{"formula": "elementary step SiCl3CH3* + * → CH3* + SiCl3* on Mo(110)", "xc": "harmonic transition-state theory on optB88-vdW//rev-vdW-DF2", "remark": "the same calculation in rev-vdW-DF2 missed its lab check on barriers; the path may rise further; only an estimate, as no saddle converged; further bonds break past the saddle", "log10(k_1/s⁻¹), forward step, T = 200 °C": 10.5, "log10(k_1/s⁻¹), forward step, T = 300 °C": 10.7, "log10(k_1/s⁻¹), forward step, T = 400 °C": 10.9, "log10 of the reverse rate constant in s⁻¹ at 300 °C, per site at unit coverages": -2.2, "base-10 logarithm of the reactive sticking coefficient at 300 °C": -0.1}